First-principles data

## monoclinic W2LuLaO8 in C2, No. 5
r2SCAN meta-GGA results
mean nearest-neighbour (NN) distance of lutetium for a coordination number of 8: 2.346 Å
mean nearest-neighbour (NN) distance of lanthanum for a coordination number of 8: 2.483 Å